DFT results

At the r²SCAN+rVV10 level, KAgCd2Cl6 (C2/c) shows an electrons per atom (filled shells, K 3p) of 6.0, a band centre from the valence band top (filled shells, K 3p) of -11.90 eV, an electrons per atom (filled shells, Ag 4d) of 9.9, a band centre from the valence band top (filled shells, Ag 4d) of -1.63 eV, an electrons per atom (filled shells, Cd 4d) of 10 and a band centre from the valence band top (filled shells, Cd 4d) of -7.60 eV. According to r²SCAN, DyCuSn (P63/mmc) has an electrons per atom (filled shells, Dy 5d) of 2.2, a band centre from the Fermi level (filled shells, Dy 5d) of -2.48 eV, an electrons per atom (filled shells, Cu 3d) of 9.7, a band centre from the Fermi level (filled shells, Cu 3d) of -3.24 eV, an electrons per atom (filled shells, Sn 5s) of 1.3 and a band centre from the Fermi level (filled shells, Sn 5s) of -7.99 eV. At the r²SCAN level, Y2MgNi3Ge4 (P-4m2) shows an electrons per atom (filled shells, Y 4d) of 2.2, a band centre from the Fermi level (filled shells, Y 4d) of -2.71 eV, an electrons per atom (filled shells, Ni 3d) of 8.9, a band centre from the Fermi level (filled shells, Ni 3d) of -2.13 eV, an electrons per atom (filled shells, Ge 4s) of 1.4 and a band centre from the Fermi level (filled shells, Ge 4s) of -9.09 eV. According to r²SCAN, elpasolite Cs2NaBiF6 (Fm-3m) has an electrons per atom (filled shells, F 2p) of 5.7 and a band centre from the valence band top (filled shells, F 2p) of -2.44 eV. According to r²SCAN, V11CrB8 (P2/m) has an electrons per atom (filled shells, V 3d) of 3.9, a band centre from the Fermi level (filled shells, V 3d) of -2.15 eV, an electrons per atom (filled shells, Cr 3d) of 5.1, a band centre from the Fermi level (filled shells, Cr 3d) of -2.10 eV, an electrons per atom (filled shells, B 2p) of 2.7 and a band centre from the Fermi level (filled shells, B 2p) of -3.74 eV. At the r²SCAN level, Sc6HfS8 (Fm-3m) shows an electrons per atom (filled shells, Sc 3d) of 1.9, an electrons per atom (filled shells, Hf 5d) of 3.0, an electrons per atom (filled shells, S 3p) of 4.7 and a band centre from the Fermi level (filled shells, S 3p) of -5.32 eV. At the r²SCAN level, La2Pt4B (P21/m) shows an electrons per atom (filled shells, La 5d) of 2.0, a band centre from the Fermi level (filled shells, La 5d) of -3.07 eV, an electrons per atom (filled shells, La 4f) of 0.2, a band centre from the Fermi level (filled shells, La 4f) of -2.52 eV, an electrons per atom (filled shells, Pt 5d) of 8.9 and a band centre from the Fermi level (filled shells, Pt 5d) of -3.54 eV. At the r²SCAN+rVV10 level, La4Zn3Sb8 (I-42m) shows an electrons per atom (filled shells, Sb 5s) of 1.6, a band centre from the Fermi level (filled shells, Sb 5s) of -9.64 eV, an electrons per atom (filled shells, Sb 5p) of 3.7 and a band centre from the Fermi level (filled shells, Sb 5p) of -2.98 eV. At the r²SCAN level, Pd5AlSb (P4/mmm) shows an electrons per atom (filled shells, Pd 4d) of 9.3, a band centre from the Fermi level (filled shells, Pd 4d) of -3.20 eV, an electrons per atom (filled shells, Al 3p) of 1.9, a band centre from the Fermi level (filled shells, Al 3p) of -4.11 eV, an electrons per atom (filled shells, Sb 5s) of 1.5 and a band centre from the Fermi level (filled shells, Sb 5s) of -10.39 eV. At the r²SCAN level, Co2Ni3 (C2/m) shows an electrons per atom (filled shells, Co 3d) of 7.7, a band centre from the Fermi level (filled shells, Co 3d) of -2.99 eV, an electrons per atom (filled shells, Ni 3d) of 8.8 and a band centre from the Fermi level (filled shells, Ni 3d) of -2.32 eV. According to r²SCAN, ZrZn11Ga (C2/m) has an electrons per atom (filled shells, Zr 4d) of 3.8, a band centre from the Fermi level (filled shells, Zr 4d) of -2.01 eV, an electrons per atom (filled shells, Zn 3d) of 10, a band centre from the Fermi level (filled shells, Zn 3d) of -8.10 eV, an electrons per atom (filled shells, Ga 4s) of 1.5 and a band centre from the Fermi level (filled shells, Ga 4s) of -7.85 eV. According to r²SCAN, Eu2GeO5 (C2/c) has an electrons per atom (filled shells, Eu 5d) of 1.1, a band centre from the valence band top (filled shells, Eu 5d) of -2.78 eV, an electrons per atom (filled shells, Eu 4f) of 6.2, a band centre from the valence band top (filled shells, Eu 4f) of -0.98 eV, an electrons per atom (filled shells, Ge 4s) of 0.5 and a band centre from the valence band top (filled shells, Ge 4s) of -6.93 eV. At the r²SCAN level, Fe15Rh (Pm-3m) shows an electrons per atom (filled shells, Fe 3d) of 6.7, a band centre from the Fermi level (filled shells, Fe 3d) of -2.38 eV, an electrons per atom (filled shells, Rh 4d) of 8.4 and a band centre from the Fermi level (filled shells, Rh 4d) of -3.11 eV. According to r²SCAN, ScPd3Ge2 (C2/m) has an electrons per atom (filled shells, Ge 4p) of 2.9 and a band centre from the Fermi level (filled shells, Ge 4p) of -3.67 eV. At the r²SCAN+rVV10 level, BaSrSb2 (Cm) shows an electrons per atom (filled shells, Ba 5p) of 6.0, a band centre from the Fermi level (filled shells, Ba 5p) of -13.97 eV, an electrons per atom (filled shells, Sb 5s) of 1.8, a band centre from the Fermi level (filled shells, Sb 5s) of -9.03 eV, an electrons per atom (filled shells, Sb 5p) of 4.4 and a band centre from the Fermi level (filled shells, Sb 5p) of -2.20 eV. At the r²SCAN level, ScHfTaO6 (P42nm) shows an electrons per atom (filled shells, Sc 3d) of 1.1, a band centre from the valence band top (filled shells, Sc 3d) of -2.99 eV, an electrons per atom (filled shells, Hf 5d) of 1.6, a band centre from the valence band top (filled shells, Hf 5d) of -3.48 eV, an electrons per atom (filled shells, Ta 5d) of 2.3 and a band centre from the valence band top (filled shells, Ta 5d) of -3.96 eV. At the r²SCAN level, Ca2AgUS5 (Cmc21) shows an electrons per atom (filled shells, Ag 4d) of 9.8, a band centre from the valence band top (filled shells, Ag 4d) of -3.12 eV, an electrons per atom (filled shells, U 6d) of 2.7, an electrons per atom (filled shells, U 5f) of 2.8, a band centre from the valence band top (filled shells, U 5f) of -1.05 eV and an electrons per atom (filled shells, S 3p) of 4.8. At the r²SCAN level, Pt5InP (P4/mmm) shows an electrons per atom (filled shells, P 3p) of 3.5 and a band centre from the Fermi level (filled shells, P 3p) of -6.44 eV. At the r²SCAN+U level, TiTaVO6 (P42nm) shows an electrons per atom (filled shells, O 2p) of 4.9 and a band centre from the valence band top (filled shells, O 2p) of -4.11 eV. At the r²SCAN+U level, BaCuCm2O5 (P4/mbm) shows an electrons per atom (filled shells, Cm 5f) of 7.1, a band centre from the valence band top (filled shells, Cm 5f) of -1.20 eV, an electrons per atom (filled shells, O 2p) of 5.0 and a band centre from the valence band top (filled shells, O 2p) of -2.71 eV. At the r²SCAN+rVV10 level, C5H8BrIN2OS (P-1) shows an electrons per atom (filled shells, C 2p) of 2.5, a band centre from the valence band top (filled shells, C 2p) of -5.29 eV, an electrons per atom (filled shells, H 1s) of 0.6, a band centre from the valence band top (filled shells, H 1s) of -5.28 eV, an electrons per atom (filled shells, O 2p) of 4.6 and a band centre from the valence band top (filled shells, O 2p) of -4.07 eV. According to r²SCAN, La3PdAg2 (Cmmm) has an electrons per atom (filled shells, Ag 4d) of 9.7 and a band centre from the Fermi level (filled shells, Ag 4d) of -5.03 eV. According to r²SCAN, AgZnGaS3 (Cm) has an electrons per atom (filled shells, Ga 4p) of 1.7, an electrons per atom (filled shells, S 3p) of 4.9 and a band centre from the valence band top (filled shells, S 3p) of -3.44 eV. According to r²SCAN+rVV10, C5H5AgN2O2 (P21/c) has an electrons per atom (filled shells, N 2p) of 3.4, a band centre from the valence band top (filled shells, N 2p) of -5.56 eV, an electrons per atom (filled shells, H 1s) of 0.7 and a band centre from the valence band top (filled shells, H 1s) of -6.76 eV. According to r²SCAN, LiRhPtGa (F-43m) has an electrons per atom (filled shells, Ga 4p) of 2.3 and a band centre from the Fermi level (filled shells, Ga 4p) of -3.75 eV. At the r²SCAN level, Sr2Mn3Sb2O2 (I4/mmm) shows an electrons per atom (filled shells, Mn 3d) of 5.4, a band centre from the Fermi level (filled shells, Mn 3d) of -3.90 eV, an electrons per atom (filled shells, Sb 5s) of 1.7, a band centre from the Fermi level (filled shells, Sb 5s) of -10.30 eV, an electrons per atom (filled shells, Sb 5p) of 4.5 and a band centre from the Fermi level (filled shells, Sb 5p) of -3.36 eV. At the r²SCAN level, Sr2AuGe3 (Fmmm) shows an electrons per atom (filled shells, Au 5d) of 9.7, a band centre from the Fermi level (filled shells, Au 5d) of -5.26 eV, an electrons per atom (filled shells, Ge 4s) of 1.5, a band centre from the Fermi level (filled shells, Ge 4s) of -8.99 eV, an electrons per atom (filled shells, Ge 4p) of 3.4 and a band centre from the Fermi level (filled shells, Ge 4p) of -2.97 eV. At the r²SCAN+U level, CaMgCrO4F (C2/c) shows an electrons per atom (filled shells, Cr 3d) of 3.9, a band centre from the valence band top (filled shells, Cr 3d) of -4.84 eV, an electrons per atom (filled shells, O 2p) of 5.0, a band centre from the valence band top (filled shells, O 2p) of -3.87 eV, an electrons per atom (filled shells, F 2p) of 5.8 and a band centre from the valence band top (filled shells, F 2p) of -5.31 eV. At the r²SCAN+rVV10 level, RbLaHgTe3 (Cmcm) shows an electrons per atom (filled shells, Rb 4p) of 6.0, a band centre from the valence band top (filled shells, Rb 4p) of -11.01 eV, an electrons per atom (filled shells, La 5d) of 1.9, an electrons per atom (filled shells, La 4f) of 0.2, a band centre from the valence band top (filled shells, La 4f) of -0.86 eV and an electrons per atom (filled shells, Hg 5d) of 9.9. At the r²SCAN+rVV10 level, TlAg2RuBr8 (P2/m) shows an electrons per atom (filled shells, Tl 6s) of 1.3, a band centre from the Fermi level (filled shells, Tl 6s) of -6.37 eV, an electrons per atom (filled shells, Tl 6p) of 1.3, an electrons per atom (filled shells, Ag 4d) of 9.9, a band centre from the Fermi level (filled shells, Ag 4d) of -2.82 eV and an electrons per atom (filled shells, Ru 4d) of 6.9. At the r²SCAN level, MgAs2O4 (P42/mbc) shows an electrons per atom (filled shells, As 4s) of 1.4, a band centre from the valence band top (filled shells, As 4s) of -7.19 eV, an electrons per atom (filled shells, As 4p) of 1.7, a band centre from the valence band top (filled shells, As 4p) of -4.02 eV, an electrons per atom (filled shells, O 2p) of 5.1 and a band centre from the valence band top (filled shells, O 2p) of -3.44 eV. At the r²SCAN level, Sc4Rh (I4/m) shows an electrons per atom (filled shells, Sc 3d) of 1.8, a band centre from the Fermi level (filled shells, Sc 3d) of -1.31 eV, an electrons per atom (filled shells, Rh 4d) of 8.4 and a band centre from the Fermi level (filled shells, Rh 4d) of -2.93 eV.